## K2PdF3Cl (No. 38)
DD-r²SCANH results
onset of the high-absorption region (α ≥ 10/μm): 8.624 eV
reflectance at 589 nm: 4.048 %
real part of the complex refractive index at 589 nm: 1.504
extinction coefficient κ (λ = 589 nm): 0.000
real part of the complex refractive index at 193 nm: 1.639
extinction coefficient κ (λ = 193 nm): 0.005

## Cs2H2Te (No. 15), under biaxial strain of +2% in the (010) plane
DD-r²SCANH results
calculated E_g (direct): 4.845 eV

## AuAs3O6 (No. 10)
DFT (r2SCAN) results
calculated energy gap: 0.26 eV

## Pb6CdSTe6 (No. 160), under biaxial strain of -0.5% in the (0001) plane
PET-MAD-S 1.6 (machine-learned potential) results
atomic volume: 32.6 Å3/atom

## SiSn (No. 186)
hybrid DFT (HSE06) results
mass density: 4.512 g/cc
mean nearest-neighbour distance: 2.596 angstrom
unit-cell edge length a: 4.238 angstrom
unit cell dimension c: 13.89 angstrom
avg. NN distance at the Sn site (4 neighbors): 2.598 angstrom

## H8TiP2F6 (No. 164)
rev-vdW-DF2 results
atomic volume: 10.8 Å3/atom

## B2Br3I3 (P-6), at 3 GPa
MACE-MPA-0+D3(BJ) (machine-learned potential) results
atomic volume: 30.4 Å3/atom

## Pb5SnS3Te3 (No. 156)
SevenNet-l3i5 (machine-learned potential) results
remark: without LO-TO splitting
ω_max(Γ): 212 cm⁻¹

## AgAl (No. 63)
DFT (LDA) results
density of states within about 0.2 eV of the Fermi energy: 0.273 states/eV per atom
⟨v_F⟩: 10.48 10⁵ m/s

## SrTiV2O8 (No. 164), under biaxial strain of +1.2% in the (11-20) plane
DFT (r2SCAN) results
elastic strain energy: 1.412 meV per atom
mean in-plane stress (negative in compression): 1.548 GPa

## BaMgAg2Al (No. 119)
DFT (r2SCAN) results
density of states within about 0.2 eV of the Fermi energy: 0.535 states/eV per atom

## SeO3 (P-421c), at 6 GPa
rev-vdW-DF2 results
calculated E_g (direct): 2.113 eV

## RuAl2 (No. 139), [001] axis strained by +1%, remaining dimensions unchanged
revTPSS results
elastic strain energy: 1.162 meV per atom
uniaxial tensile stress (negative in compression): 2.749 GPa

## ZrRuFeGe (No. 216)
MACE-MPA-0 (machine-learned potential) results
speed of sound (longitudinal, polycrystalline): 5.778 km s⁻¹
S-wave velocity of the polycrystalline material: 2.968 km s⁻¹
Debye temperature (elastic): 403.4 K

## HfSb2 (No. 62)
DFT (r2SCAN) results
density of states within about 0.4 eV of the Fermi energy: 0.210 states/eV per atom

## Ba3SiS4O (No. 160)
DD-PBE0 results
calculated E_g (direct): 4.564 eV

## Ba3Ga3Si2SbO14 (No. 150)
revTPSS results
CBM effective mass: 0.42 m₀

## RhSn2 (No. 62)
MACE-MPA-0 (machine-learned potential) results
remark: without LO-TO splitting
ω_max(Γ): 175 cm⁻¹

## HfZrPtCo (F-43m)
MS0 results
calculated energy gap: 0.00 eV

## U2Zr (P6/mmm)
optB88-vdW results
density of states within about 0.2 eV of the Fermi energy: 2.173 states/eV per atom
⟨v_F⟩: 1.871 10⁵ m/s

## GeAsS3 (No. 12)
r²SCAN+rVV10 results
atomic volume: 22.8 Å3/atom

## B2GaAl2N5 (I-4m2)
mBJ results
harmonic mean of the directional hole effective masses: 1.138 m₀

## BaCaGeS4 (No. 11), uniaxial strain ε = -1% along [100]
DFT-PBEsol results
harmonic mean of the directional hole effective masses: 0.636 m₀
elastic strain energy: 0.459 meV per atom
uniaxial tensile stress (negative in compression): -0.508 GPa

## Cu2Ag (P63/mmc)
vdW-DF2 results
remark: doubtful: it includes the strain energy of another functional's geometry
formation enthalpy: 0.25 eV/atom

## CsAgAu2Se2 (No. 12), under biaxial strain of +1.6% in the (001) plane
DFT-PBEsol results
harmonic mean of the directional hole effective masses: 0.422 m₀
elastic strain energy: 0.917 meV per atom
mean in-plane stress (negative in compression): 0.283 GPa

## In3GaAs3Bi (No. 123)
DFT (LDA) results
remark: doubtful
extinction coefficient κ (λ = 589 nm): 5.689

## Hf5AlRh4 (No. 123), P = 4.5 GPa
DFT (r2SCAN) results
volumetric change: -2.604 %

## Mg2V3O8 (No. 12), under biaxial strain of +1.5% in the (001) plane
DFT (r2SCAN) results
largest local spin magnetic moment μ_spin: 0.982 μ_B
elastic strain energy: 2.862 meV per atom
mean in-plane stress (negative in compression): 3.272 GPa

## C4H6N4O3S2 (No. 2)
r²SCAN+D3(BJ)-ATM results
harmonic mean of the directional hole effective masses: 6.214 m₀

## YIrH6 (No. 166)
DFT-PBEsol results
atomic volume: 8.0 Å3/atom

## Hf2HgC (Cmcm)
DFT (r2SCAN) results
atomic volume: 16.8 Å3/atom

## SrTi3O7 (No. 11), uniaxial strain ε = +1% along [100]
DFT-PBEsol results
calculated energy gap: 2.45 eV